With PBEsol (partly with r²SCAN force constants) + T-matrix and Boltzmann transport, we obtain for Ba on Ga's site in β-Ga2O3 (C2/m) (tetrahedral Ga site, charge -1, no free-carrier scattering, 1e20 defects/cm³) (remark: the same calculation in r2SCAN missed its lab check on dopants that give free carriers) a mean phonon-defect scattering rate from the mass change alone (1.5 THz) of 0.60 ns⁻¹, a mean phonon-defect scattering rate from the mass change alone (2 THz) of 3.3 ns⁻¹, a mean phonon-defect scattering rate from the mass change alone (3 THz) of 43 ns⁻¹, a mean phonon-defect scattering rate from the mass change alone (4 THz) of 29 ns⁻¹ and a mean phonon-defect scattering rate from the mass change alone (6 THz) of 19 ns⁻¹.

With DFT-HSE06, we obtain for an N vacancy near the interface of SiO2 on Si3N4 (model 2) (4.9 Å from interface 2 in a-Si3N4, coordinated by 3 Si) (remark: one site in one model; its rebonding leaves an atom further out short of a bond) a net spin moment (charge state +3) of 0.00 μB and a shortest distance across the vacancy, Si-Si (charge state +3) of 2.90 Å.